Calculations on STeZn2 (No. 122) with HSEsol yield a net magnetic moment μ of 0.00 μ_B/atom.

Calculations on Ag2S2Te (No. 12) with r2SCAN+rVV10 yield a net magnetic moment μ of 0.00 μ_B/atom.

With r2SCAN, we obtain for Rh2Si2Y (No. 139) a net magnetic moment μ of 0.00 μ_B/atom.

With HSE06, we obtain for AsO6SbW (No. 38) a net magnetic moment μ of 0.00 μ_B/atom.

Calculations on InLuO3 (No. 73) with PBE0 yield a net magnetic moment μ of 0.00 μ_B/atom.

With r2SCAN, we obtain for Al2CrTi3 (No. 164) a net magnetic moment μ of 0.00 μ_B/atom.

Calculations on Cu2GeS4Sr (No. 121) with r2SCAN+rVV10 yield a net magnetic moment μ of 0.00 μ_B/atom.

Calculations on MgRu2Sc3 (No. 123) with r2SCAN yield a net magnetic moment μ of 0.00 μ_B/atom.